Calculated properties

Compound	Case	Functional	Remark	Result
amorphous 10:1:1 indium-gallium-zinc oxide	O atom (neighbours In at 2.16 Å (which has 6 O), In at 2.19 Å (5 O), In at 2.21 Å (5 O), In at 2.41 Å (6 O); 1.77 Å from the defect) at an O vacancy (charge +2; the missing O was bonded to 3 In; nearest metals In at 1.7 Å, In at 2.3 Å, In at 2.4 Å, In at 3.1 Å and In at 3.3 Å)	DFT (r2SCAN)	such values missed their lab check; a learned potential made the glass; includes a lasting rearrangement of the glass	quadrupole coupling C_Q of ¹⁷O 2.67 MHz; field-gradient asymmetry η 0.73
bare (0001)-oriented slab of hexagonal La2O3	O atom (in ClMoO2; bonded to Mo, and to La of the surface; one of 2 alike) of the adsorbed product of the step MoO2Cl2 → MoO2Cl* + Cl*, θ = 0.83 nm⁻²	PBEsol ΔSCF on r2SCAN+rVV10 geometries	not checked against measurements; the product may have lower forms; a little less sure, as it converged slowly	core-level O 1s binding-energy shift (relative to O bonded to Mo in gaseous MoO2Cl2) -4.01 eV
gaseous TaCl3I	name: trichloroiodotantalum	binary-encounter-Bethe (BEB) theory on Hartree-Fock orbitals with an ωB97M-V threshold	not checked against measurements; Hartree-Fock's electronic state may differ from DFT's	total electron-impact ionization cross section at 8 eV 0.0636 Å²; total electron-impact ionization cross section at 10 eV 0.317 Å²; total electron-impact ionization cross section at 12 eV 0.843 Å²; total electron-impact ionization cross section at 15 eV 2.79 Å²; total electron-impact ionization cross section at 20 eV 7.42 Å²; total electron-impact ionization cross section at 30 eV 13.0 Å²
Re substituted at the Ti position in non-crystalline Ti42C17N41	averaged over the different sites	RPBE on r2SCAN geometries	not checked against measurements; a learned potential made the glass; sites were chosen for an easy hop of the host's atom	binding energy to a neighbouring Ti vacancy (positive if they attract) 0.15 eV; barrier to hop into a neighbouring Ti vacancy 1.97 eV; activation energy of the vacancy hop relative to Ti's own (barrier difference less binding) 0.48 eV